DFT results

Calculations on the reaction Si-N + HCl → Si-Cl + H-N of one molecule with one Si-N bond in hydrogenated amorphous silicon carbonitride (a-SiCN:H, 21 at.% H, Si₄₆N₃₂C₂₆H₂₈ cell) (at one 1.71 Å bond picked for a low transition state and as typical, with the attacked Si bonded to 1 H and 3 N, and the leaving N to 1 H and 2 Si at angles of 92° and 131° to the bond) with transition-state theory on r²SCAN+rVV10 (remark: not checked against measurements; the glass is a bond-switching model; this glass's gap and easiest reactions may be those of defects; may be several orders of magnitude too high; the highest of 2 saddles; the attacked bond doesn't fully break; no tunnelling or back reaction) yield a log10 of the rate constant in s⁻¹ from the pre-reaction complex at 25 °C of 10.2 and a log10 of the reaction rate per bond in s⁻¹ at 25 °C, in equilibrium with the gas at 1 bar of 10.2.
Calculations on the reaction Al-O + HCl → Al-Cl + H-O of one molecule with one Al-O bond in a-Al₂SiO₅ (at one 1.81 Å bond picked as typical, with the attacked Al bonded to 4 O, and the leaving O to 1 Si and 2 Al at angles of 112° and 122° to the bond) with transition-state theory on r²SCAN+rVV10 (remark: not checked against measurements; a learned potential made the glass; other bonds change too; the search is unsure in glasses with a metal; includes the molecule's move from another atom, where it may react more easily; no tunnelling or back reaction) yield a log10 of the rate constant in s⁻¹ from the pre-reaction complex at 400 °C of -2.9 and a log10 of the rate constant in s⁻¹ from the pre-reaction complex at 900 °C of 3.7.
Calculations on outward diffusion of O at the TiN(100) surface (the most weakly bound atom of an adsorbed layer of 5.6 O atoms/nm² (4 per cell), with the others left on the surface, from its most stable site up to 2.15 Å deep to that on the surface) with BEEF-vdW + harmonic transition-state theory on rescaled rev-vdW-DF2 geometries and vibrations (remark: not checked against measurements; a host atom moved far off its site; a lower route may have been missed) yield a log₁₀[k(200 °C)/s⁻¹] of 10.2, a log₁₀[k(300 °C)/s⁻¹] of 10.6 and a log₁₀[k(400 °C)/s⁻¹] of 10.9.
With BEEF-vdW + harmonic transition-state theory on rescaled rev-vdW-DF2 geometries and vibrations, we obtain for indiffusion of atomic oxygen at the silicon/titanium-terminated TiSi(210) surface (axes b < c < a, the most weakly bound atom of an adsorbed layer of 5.1 O atoms/nm² (5 per cell), with the others left on the surface, from its most stable site on the surface to that up to 2.15 Å deep) (remark: not checked against measurements; the saddle leads to a state with a displaced host atom) a log₁₀[k(200 °C)/s⁻¹] of -6.8, a log₁₀[k(300 °C)/s⁻¹] of -3.4 and a log₁₀[k(400 °C)/s⁻¹] of -0.9.
Calculations on outward diffusion of B at the Cu(100) surface (1.7 B atoms/nm², from its most stable site 2.15 to 4.3 Å deep to that up to 2.15 Å deep) with RPBE + harmonic transition-state theory on rescaled rev-vdW-DF2 geometries and vibrations (remark: not checked against measurements; a whole plane shifted sideways, so it may depend on the slab's size) yield a log₁₀[k(200 °C)/s⁻¹] of 6.7, a log₁₀[k(300 °C)/s⁻¹] of 7.8 and a log₁₀[k(400 °C)/s⁻¹] of 8.6.
With transition-state theory on r²SCAN+rVV10, we obtain for the reaction Si-CH3 + HBr → Si-Br + CH4 of one molecule with one Si-CH3 bond in organosilica glass (SiCOH) with Si:CH3 = 3:1 (model composition Si₃₀C₁₀O₅₅H₃₀) (at one 1.83 Å bond picked for a low transition state, with the attacked Si bonded to 3 O and 1 C, and the leaving C to 3 H and 1 Si at angles of 110°, 110° and 112° to the bond) (remark: not checked against measurements; the glass is a bond-switching model; may be several orders of magnitude too high; no tunnelling or back reaction) a log10 of the rate constant in s⁻¹ from the pre-reaction complex at 25 °C of -15.2 and a log10 of the reaction rate per bond in s⁻¹ at 25 °C, in equilibrium with the gas at 1 bar of -19.3.
With rev-vdW-DF2 + harmonic transition-state theory, we obtain for F migration toward the Si-terminated (011) face of IrSi from below (axes b < a < c, 1.3 F atoms/nm², from its most stable site up to 2.15 Å deep to that on the surface) (remark: not checked against measurements; a host atom moved far off its site; the saddle leads to a state with a displaced host atom) a log₁₀[k(200 °C)/s⁻¹] of -2.9, a log₁₀[k(300 °C)/s⁻¹] of -0.2 and a log₁₀[k(400 °C)/s⁻¹] of 1.7.
Calculations on S diffusion into the Ru(101̄0) surface (1.4 S atoms/nm², from its most stable site on the surface to that 2.15 to 4.3 Å deep) with rev-vdW-DF2 + harmonic transition-state theory (remark: not checked against measurements; rough, as the saddle is mainly a motion of other atoms; the saddle leads to a state with a displaced host atom) yield a log₁₀[k(200 °C)/s⁻¹] of -58.2, a log₁₀[k(300 °C)/s⁻¹] of -45.9 and a log₁₀[k(400 °C)/s⁻¹] of -37.3.
Calculations on O out-diffusion at the Ti(0001) surface (1.9 O atoms/nm², from its most stable site 2.15 to 4.3 Å deep to that up to 2.15 Å deep) with BEEF-vdW + harmonic transition-state theory on rescaled rev-vdW-DF2 geometries and vibrations (remark: the same calculation in rev-vdW-DF2 missed its lab check; magnetic, but relaxed without spin; a lower route may have been missed) yield a log₁₀[k(200 °C)/s⁻¹] of -9.0, a log₁₀[k(300 °C)/s⁻¹] of -5.2 and a log₁₀[k(400 °C)/s⁻¹] of -2.5.
Calculations on O diffusion into the Pt(111) surface (the most weakly bound atom of an adsorbed layer of 14.8 O atoms/nm² (7 per cell), with the others left on the surface, from its most stable site up to 2.15 Å deep to that 2.15 to 4.3 Å deep) with r²SCAN+rVV10 + harmonic transition-state theory on rescaled rev-vdW-DF2 geometries and vibrations (remark: not checked against measurements; a host atom moved far off its site; metastable, as a structure with a displaced host atom lies lower; the saddle leads to a state with a displaced host atom) yield a log₁₀[k(200 °C)/s⁻¹] of -6.8, a log₁₀[k(300 °C)/s⁻¹] of -3.3 and a log₁₀[k(400 °C)/s⁻¹] of -0.8.
With transition-state theory on r²SCAN+rVV10, we obtain for the reaction As-As + HF → As-F + H-As of one molecule with one As-As bond in a-As₂Se₃ (at one 2.57 Å bond picked for a low transition state, with the attacked As bonded to 2 Se and 1 As, and the leaving As to 2 Se and 1 As at angles of 93° and 104° to the bond) (remark: not checked against measurements; a learned potential made the glass; other bonds change too; may be several orders of magnitude too high; the highest of 2 saddles; rough, as the saddle's unstable mode wasn't resolved; no tunnelling or back reaction) a log10 of the rate constant in s⁻¹ from the pre-reaction complex at 25 °C of -7.4 and a log10 of the reaction rate per bond in s⁻¹ at 25 °C, in equilibrium with the gas at 1 bar of -8.4.
Calculations on F migration toward the Al-terminated (100) face of NiAl from below (the most weakly bound atom of an adsorbed layer of 4.5 F atoms/nm² (3 per cell), with the others left on the surface, from its most stable site 2.15 to 4.3 Å deep to that up to 2.15 Å deep) with rev-vdW-DF2 + harmonic transition-state theory (remark: not checked against measurements) yield a log₁₀[k(200 °C)/s⁻¹] of 11.5, a log₁₀[k(300 °C)/s⁻¹] of 11.7 and a log₁₀[k(400 °C)/s⁻¹] of 11.8.